Calculated properties

Formula & Space group & System & Theory & Valence band maximum below the vacuum level [eV] \\
\hline
2H-CuGaO₂ & No. 194 & (10-10) surface plane, t_film = 13.1 Å & r2SCAN+D3(BJ)-ATM & 5.02 \\
rock-salt magnesium sulphide & - & (1 1 0) surface plane, t_film = 3.7 Å & PBEsol+D3(BJ) & 5.29 \\